{"compound": "aqueous conversion of [Ti(C3H3O4)2(OH)2(H2O)] (distorted octahedral, singlet, ligand bound by 3 carboxyl O, protonated at carboxyl O ×2) to [Ti(C3H2O4)(C3H3O4)(OH)(H2O)2] (octahedral, singlet, ligand bound by 3 carboxyl O, protonated at carboxyl O)", "system": "balanced by liquid water; ligand, in any protonation state: malonate", "method": "PBE0-D3(BJ)/SMD//B3LYP-D4 with no outer waters", "remark": "not checked against measurements", "standard Gibbs energy change at 25 °C [kJ/mol]": 0.6}
{"compound": "reaction CHNH₂(a) → CNH₂(a) + H(a) on IrSi(011), Si termination, b < a < c axis convention", "method": "rev-vdW-DF2", "remark": "this method missed its lab check", "activation barrier from the adsorbed reactant [eV]": 1.19}